Simulation summary

HSEsol gives the (001) BaCuAs surface in No. 198 (13.2 Å film) a calculated direct gap E_g,dir of 1.503 eV.
HSE12 gives the (11-20) MgZnS2 surface in No. 156 (9.7 Å film) a calculated direct gap E_g,dir of 4.379 eV.